Mo2RhS2Se4 in P3m1, no. 156 / r2SCAN-L (remark: doubtful: it includes the strain energy of another functional's geometry) / formation energy -0.51 eV atom⁻¹
RuPdAs in F-43m, no. 216 / PBEsol+DMFT / calculated electronic band gap 0.00 eV